At the LDA level, rhombohedral La3YO6 (lanthanum yttrium oxide) in R-3 (-2% isotropic strain within the (0001) plane) (remark: doubtful) shows a harmonic mean of the directional hole effective masses of 4.205 m0.
At the LDA level, hexagonal LuCo3B2 (lutetium cobalt boride) in P6/mmm (lattice fixed to that of ScCo3B2) shows a DOS near EF (about ±0.2 eV) of 0.536 states/eV per atom and a largest local magnetic moment (spin contribution) of 0.000 Bohr magnetons.
According to rev-vdW-DF2, trigonal HfSSe in P3m1 (applied [0001]–[1-100] shear of +4.5%) (remark: without LO-TO splitting) has an ω_max(Γ) of 299 cm^-1.
According to SevenNet-0 (machine-learned potential), tetragonal Ba2TiSnO6 (barium titanium tin oxide) in P4/mmm ([100] axis strained uniaxially by +1.5%) has an E_strained − E_unstrained of 1.923 meV/atom and a uniaxial stress (tension positive) of 2.905 GPa.
At the PET-OMat-S (machine-learned potential) level, HfNbCN in P3m1 shows a lowest ω_opt(Γ) (< 0 if imaginary) of 121.1 cm^-1.
According to GGA-PBEsol, orthorhombic ScLiSTe in Pmm2 has a D_calc of 4.045 g cm⁻³, an average nearest-neighbor distance of 2.497 Å, a cell length a of 4.172 Å, a unit-cell edge length b of 4.965 Å, a unit-cell parameter c of 4.193 Å and an average nearest-neighbor distance at the 2-coordinate Li site of 2.402 Å.
At the r²SCAN level, monoclinic LaAlTa2S8 (lanthanum aluminum tantalum sulfide) in Cm (-3% isotropic strain within the (001) plane) (remark: doubtful: it includes the strain energy of another functional's geometry) shows an E_strained − E_unstrained of 9.497 meV/atom.
According to SevenNet-l3i5 (machine-learned potential), GeSi2N4 in Imma (+1.6% biaxial strain in the (001) plane) has a V/N of 9.2 Å3/atom.
According to GFN1-xTB (tight binding), orthorhombic CoNiSi2 (cobalt nickel silicide) in Pmc21 (under 3 GPa) has a V/N of 12.7 Å3/atom.
At the optB88-vdW level, trigonal AuAlTe2 (gold aluminum telluride) in P3m1 (-1.2% isotropic strain within the (0001) plane) shows a DOS near EF (about ±0.2 eV) of 0.264 states/eV per atom, an average Fermi velocity of 2.676 10⁵ m/s, an E_strained − E_unstrained of 1.855 meV/atom and a direction-averaged in-plane stress σip (positive for tension) of -0.593 GPa.
According to vdW-DF, trigonal Zr2VCN2 in P-3m1 (remark: doubtful) has a DOS near EF (about ±0.2 eV) of 0.469 states/eV per atom.
According to PBE0, rhombohedral CuAlHfTiO6 in R3 has a computed bandgap of 3.14 eV.
According to RPBE, tetragonal HgBa2CdO4 (mercury barium cadmium oxide) in P4/mmm (lattice fixed to that of HgBa2CuO4) has a DOS near EF (about ±0.2 eV) of 0.352 states/eV per atom.
According to MACE-MPA-0+D3(BJ) (machine-learned potential), rhombohedral ScIn3O6 (scandium indium oxide) in R3 has a V/N of 12.7 Å3/atom.
According to GGA-PBEsol, a 2D form of gallium monoselenide (GaSe) (under an in-plane biaxial strain of +1.2%) has a lowest ω_opt(Γ) (< 0 if imaginary) of 54.17 cm^-1.
At the PET-OMat-S (machine-learned potential) level, In3Al2As5 in R3m shows a V/N of 27.1 Å3/atom.
According to revPBE, a 2D form of PbMnCl2I2 has a harmonic mean of the directional hole effective masses of 1.998 m0 and a largest local magnetic moment (spin contribution) of 4.330 Bohr magnetons.
According to PET-OMat-S (machine-learned potential), rhombohedral Si2CGe in R3m (-0.8% isotropic strain within the (0001) plane) has a V/N of 15.2 Å3/atom.
According to revPBE+D3(BJ), trigonal Ga4SeS3 in P3m1 has a harmonic mean of the directional hole effective masses of 0.332 m0.
At the RPBE level, rhombohedral lanthanum indium oxide (LaInO3) in R-3c ([0001] axis strained uniaxially by -1%) shows a computed bandgap of 3.14 eV.
According to GGA-PBEsol, a 2D form of WSSe (under an in-plane biaxial strain of -0.75%) has an average nearest-neighbor distance of 2.438 Å, a vertical height h between the lowest and highest atoms of 3.261 Å, a shortest W nearest-neighbour distance of 2.400 Å and a maximum first-shell bond length around tungsten of 2.515 Å.
At the GGA-PBE level, cubic Cu3GaN (copper gallium nitride) in Pm-3m (under 2.5 GPa) shows a V/N of 12.4 Å3/atom.
Experimentally, InP (F-43m) has a Poisson's ratio of 0.36, a microindentation hardness of 4.1 GPa, a longitudinal speed of sound of 4.99 km/s and a Debye temperature of 321 K. Experimentally, InP (zincblende, F-43m) has a transverse speed of sound of 3.1 km/s (300 K). According to SevenNet-0 (machine-learned potential), wurtzite InP in P63mc has a C44 of 28.91 GPa, a Voigt-Reuss-Hill Poisson ratio ν_VRH of 0.276, a Vickers hardness predicted by an empirical model of 4.505 GPa, a vL (polycrystal) of 4.583 km/s, a S-wave velocity of the polycrystalline material of 2.549 km/s and an elastic-constant Debye temperature TD of 283.9 K.
At the LAK level, tetragonal Sn3ZnS2Se2 in I4/mmm (remark: doubtful: it includes the strain energy of another functional's geometry) shows a formation enthalpy of -0.33 eV/atom.